DFT results

formula  case  method  remark  E$_{removal}$ (easiest site found, any ligands from the surface) [eV]
initially bare Al(110), after adsorbing 13.3 I per nm²  removal of one surface atom as Al(g), 0.90 nm² cell  rev-vdW-DF2//r2SCAN+rVV10  not checked against measurements; a rebuilt layer, which a real surface needn't reach; an upper bound  2.31
Si(111), with one H on each top Si atom, after replacing 2.6 H per nm² by F  removal of one surface atom as SiF(g), 1.15 nm² cell  RPBE//r2SCAN+rVV10  not checked against measurements; an upper bound  5.21